## AuAl (#11), rearranged defect that replaces one Au with C, β = 92°
PBEsol + defect scattering theory results
remark: not checked against measurements; less reliable, as a host atom has left its site; another form may be the real one
residual resistivity in the dilute limit (averaged over directions): 24.9 μΩ cm per at.%